{"formula": "surface reaction SiH₂Cl₂* → SiHCl₂* + H* over MnP-structured RhSi(011), Si-terminated, axes b < a < c, with a preadsorbed Cl density of 8.8 per nm²", "case": "slab area 1.58 × 10⁻¹⁴ cm² per cell", "xc": "RPBE//rev-vdW-DF2", "remark": "it binds differently on the clean surface", "energy of the transition state less that on the clean surface, both relative to the gas [eV]": 1.93}
{"formula": "InP", "case": "(Mg_In–P_In) defect complex, charge -1, C1 symmetry, local vibrational mode: the 3rd highest of 14 found about its light atoms", "xc": "RPBE at r2SCAN's lattice", "remark": "further local modes may be missing", "harmonic wavenumber (64-site cell, one k-point) [cm-1]": 379}
{"formula": "bare monoclinic HfO2(001)", "case": "ordered monolayer of the thiol C6HF5S (R-SH → RS* + H*, R = pentafluorophenyl, H* on a surface anion), 2.53 molecules per nm², 2 per cell", "xc": "BEEF-vdW on rev-vdW-DF2 geometries", "remark": "not checked against measurements; the surface may rebuild to a lower form; includes a rearrangement of the surface", "reaction energy per molecule (from the uncoated surface and the gas, negative if favourable) [eV]": -1.56}
{"formula": "ZnSnO₃ in the amorphous state", "case": "reaction Zn-O + H2 → Zn-H + H-O of one molecule with one Zn-O bond, at a representative 2.07 Å Zn–O bond, attacked Zn coordinated by 4 O, leaving O by 3 Zn and 1 Sn at 80°, 109° and 125° to the bond", "xc": "transition-state theory on r2SCAN+rVV10", "remark": "not checked against measurements; a learned potential made the glass; other bonds change too; may be several orders of magnitude too high; the search is unsure in glasses with a metal; reducing the cations instead may be far more favourable; includes the molecule's move from another atom, where it may react more easily; a higher saddle may lie on the way; no tunnelling or back reaction", "log10 of the rate constant in s⁻¹ (once the molecule is beside the bond, 25 °C)": -6.3}